Simulation summary

Formula, System, Functional, Remark, Result
Σ5 (001) coincidence-site-lattice twist boundary decorated with carbon in body-centred cubic tungsten, solute concentration per unit boundary area: 1.0 nm⁻², r2SCAN meta-GGA, this method missed its lab check, "segregation energy at the most favorable segregation site, referenced to the lowest-energy bulk W site (negative means segregation is favorable) -3.87 eV"
F diffusion along the coincidence interface of W(001) with TiN(001), "lattices matched 8:9 by surface cells, in-plane rotation 45°, TiN lattice strained to fit by -0.2% and -0.2%", DFT (PBEsol), the same calculation in r2SCAN missed its lab check; an idealized interface, segregation energy from the energetically most favorable site in bulk tungsten (negative if exothermic) -4.89 eV